1. o-hafnium dioxide in Pca2₁, No. 29, La atom occupying a Hf lattice site paired with a N atom occupying an O lattice site, C1-symmetric defect at the 4-fold O site, q = 0: PBEsol at r²SCAN's lattice (remark: the structure may be metastable in r2SCAN) N–O bond length at the defect 1.515 Å
2. bixbyite In2O3 in Ia-3, N on O's site next to Ti on In's site, charge +2, C1 symmetry: RPBE at r²SCAN's lattice N–O bond length at the defect 1.508 Å
3. A-lanthanum(III) oxide, N atom occupying an O lattice site paired with a Si atom occupying a La lattice site, C1-symmetric defect at the 4-fold O site, q = +3: RPBE at r²SCAN's lattice N–O bond length at the defect 1.379 Å, average distance between the defect Si atom and 3 neighboring O atoms 1.652 Å